{"formula": "a-In–Ga–Zn–O with cation ratio In:Ga:Zn = 1:2:1", "case": "O atom (bonded to 1 In and 2 Ga at 1.82 to 2.15 Å), non-defective cell, melt-quench realization 7", "xc": "r2SCAN with semicore states", "remark": "such values missed their lab check; a learned potential made the glass", "quadrupole coupling C_Q of ¹⁷O [MHz]": 6.38}
{"formula": "cassiterite (SnO₂)", "case": "Co-for-Sn substitution (Co_{Sn}), zero net charge, N↑ − N↓ = 1", "xc": "HSE06", "on-site force constant of Co (softest direction) [eV/Å²]": 20.2, "on-site force constant of Co (intermediate direction) [eV/Å²]": 24.2, "on-site force constant of Co (stiffest direction) [eV/Å²]": 32.3}